First-principles data

YAgSSe [P21, monoclinic], (001)-oriented surface, 13.0 Å film | optPBE-vdW | ionization potential: 6.26 eV
AgCuF6 [R-3, rhombohedral], (10-10)-oriented surface, 4.5 Å film | DFT (r2SCAN) | ionization potential: 9.22 eV
aluminum chloride oxide (AlOCl), sheet | DFT (LDA) | ionization potential: 8.25 eV
InGaSSe [Pmn21, orthorhombic], (110)-oriented surface, 11.8 Å film | PBEsol+D3 (remark: doubtful: the cells may differ in a second way, such as a distortion that only some of them made, so their differences needn't come from the stated change) | ionization potential: 5.40 eV
B4PAsSb2 [R3m, rhombohedral], (11-20)-oriented surface, 7.0 Å film | DFT-PBEsol | ionization potential: 5.08 eV
wurtzite-stannite Ag2ZnGeS4, (010)-oriented surface, 13.9 Å film | DFT-PBEsol | ionization potential: 5.25 eV
BaSiTe3 [P-1, triclinic], (100)-oriented surface, 11.3 Å film | hybrid DFT (HSE06) | ionization potential: 5.19 eV
BaHOBr [Pnma, orthorhombic], (010)-oriented surface, 4.3 Å film | HSEsol+SOC | ionization potential: 7.19 eV
α-dimagnesium tricarbide, (001)-oriented surface, 3.7 Å film | DFT-PBEsol | ionization potential: 3.95 eV
cesium strontium bromide (CsSrBr3) [R3c, rhombohedral], (11-20)-oriented surface, 16.7 Å film | DFT-PBEsol | ionization potential: 6.58 eV
K2YO6I [Fm-3m, cubic], (110)-oriented surface, 8.7 Å film | DFT-PBEsol | ionization potential: 5.47 eV
K2BeO2 [P21/c, monoclinic], (010)-oriented surface, 8.6 Å film | DFT-PBEsol | ionization potential: 3.42 eV
HfZrTiS6, sheet | hybrid DFT (HSE06) | ionization potential: 6.83 eV
EuSnF7 [P21], (001) surface, 8.1 Å film | DFT (r2SCAN) | ionization potential: 9.42 eV
Pb5CdS6 [P-3m1, trigonal], (10-10)-oriented surface, 3.6 Å film | DFT (LDA) | ionization potential: 4.84 eV
SiBiTe3 [P-31m], sheet, 1 layer | TASK | ionization potential: 5.46 eV